DFT results

Calculations on La2Pd5Au12 (R-3m) with r2SCAN yield a formation energy of -0.43 eV per atom.
Calculations on IrPtSi2 (Pmc2_1) with r2SCAN yield an elastic constant (C44) of 111 GPa, an elastic constant (C55) of 80.9 GPa and an elastic constant (C66) of 120 GPa.
With r2SCAN shifted to the HSE06 gap, we obtain for HgCrSeO6 (C2) a refractive index at 589 nm (at 20° from c) of 2.31, a refractive index at 589 nm (along b) of 2.57 and a refractive index at 589 nm (at 24° from a) of 2.66.
Calculations on Sn6SbAs2Te3 (C2/m) with r2SCAN+rVV10 yield an interband ε2 (0.5 eV) of 54, an interband ε2 (0.75 eV) of 12, an interband ε2 (1 eV) of 9.8, an interband ε2 (1.25 eV) of 32, an interband ε2 (1.5 eV) of 68 and an interband ε2 (2 eV) of 33.
Calculations on C14H26CoO20S2 (P-1) with r2SCAN+U+rVV10 yield an electron density of states mass of 4.2 m_e, an effective density of conduction states at 300 K of 2.2e+20 per cm³, a distance to the next conduction band of its spin of 0.65 eV, a distance to the conduction bottom of the other spin of 0.00 eV, a hole mass of 6.1 m_e and a hole density of states mass of 5.7 m_e.
Calculations on Rb2NpI4Br2 (C2/m) with r2SCAN+rVV10 yield an energy above hull of 4 meV/atom, a cohesive energy of 3.29 eV/atom and a density of 4.84 g/cm³.
Calculations on La8As3NSe4 (R-3m) with r2SCAN+rVV10 yield a mean Bader charge (La) of 1.61 e, a mean Bader charge (As) of -1.78 e, a mean Bader charge (N) of -1.88 e and a mean Bader charge (Se) of -1.42 e.
With r2SCAN, we obtain for CaCu2GaAl (Imm2) a states at the Fermi level per eV per atom of its element (Ca 3d) of 0.46, a states at the Fermi level per eV per atom of its element (Cu 3d) of 0.11, a states at the Fermi level per eV per atom of its element (Ga 4s) of 0.042, a states at the Fermi level per eV per atom of its element (Ga 4p) of 0.58 and a states at the Fermi level per eV per atom of its element (Al 3p) of 0.45.